First-principles data

| compound | symmetry | method | electron-phonon coupling constant λ | electronic mean free path at room temperature [nm] |
|---|---|---|---|---|
| InAgPdMg | F-43m | DFT (r2SCAN) | 0.333 | 16.43 |